Simulation summary

According to r2SCAN meta-GGA, interstitial H near the interface of Al2O3 on Al0.25Ga0.75N(0001) (5.0 Å into the Al0.25Ga0.75N from interface 2, the N face, (000-1), of Al0.25Ga0.75N against Al2O3, bonded to 1 N at charge +1, bonded to 1 Al + 2 Ga at charge -1) (remark: one site in one model; a metastable level in HSE06; the same calculation in HSE06 missed its lab check) has an E(0/-1) − EV, with EV of Al0.25Ga0.75N of 1.55 eV.

According to HISS, substitutional Ga on the Si site near the interface of SiO2 on the polar faces of Al0.25Ga0.75N (5.8 Å into the amorphous SiO2 from interface 2, the N face, (000-1), of Al0.25Ga0.75N against SiO2, at a site bonded to 4 O) (remark: one site in one model; includes a wider rearrangement of the stack; involves a charge at which the stack's own anions bond to each other; not converged with the cell's size; the same calculation in HSE06 missed its lab check) has an E(+2/+1) − EV, with EV of Al0.25Ga0.75N of 0.96 eV.

At the r2SCAN meta-GGA level, an N vacancy plus O close to the interface between Si3N4 and a polar face of Al0.25Ga0.75N (1.4 Å into the amorphous Si3N4 from interface 2, the N face, (000-1), of Al0.25Ga0.75N against Si3N4) (remark: one site in one model; a metastable level in HSE06; the same calculation in HSE06 missed its lab check) shows an E(0/-1) − EV, with EV of Al0.25Ga0.75N of 1.94 eV.